rVV10 predicts that ordered Ta0.5Nb0.5OI2 (space group No. 8) (remark: doubtful) has a directionally averaged hole effective mass (harmonic mean) of 2.047 m_e.
SevenNet-0 (machine-learned potential) predicts that SrMn2Bi2 (space group No. 164) (same cell size and shape as CaMn2Bi2) (remark: without LO-TO splitting) has a highest Γ-point phonon frequency of 162 cm-1.
DFT-r2SCAN gives Hf2NbSi (space group No. 123) (remark: doubtful) a Drude plasma energy ħω_p along the c axis of 3.621 eV and a product of resistivity and electron mean free path along the c direction of 17.36 10⁻¹⁶ Ω m².
HSE06+D3(BJ) predicts that ordered CdBr1.25Cl0.75 (space group No. 6) has a bulk elastic modulus of 23 GPa.
DFT-PBEsol predicts that Cu2ZnSiS4 (space group Pc) has an enthalpy of formation of -0.60 eV atom⁻¹.
DFT-HSE06 predicts that Rb4HClBr2 (space group No. 10) (-3% strain applied along the [001] axis) has a unit-cell edge length a of 8.284 Å, a b of 4.777 Å, a lattice constant c of 7.989 Å, a density of 2.996 g/cm3, a mean nearest-neighbour (NN) spacing of 3.264 Å and a shortest center-to-vertex distance in the Cl coordination polyhedron of 3.276 Å.
DFT (LDA) predicts that SnCdSeTe (space group Pm) (on the lattice of SnGeSeTe) has a near-Fermi-level density of states (DOS, window half-width ≈ 0.2 eV) of 0.243 states/eV per atom and a mean Fermi speed of 6.036 10⁵ m/s.
OFR2 predicts that BaInGa2Ge (space group No. 44) has a near-Fermi-level density of states (DOS, window half-width ≈ 0.2 eV) of 0.288 states/eV per atom.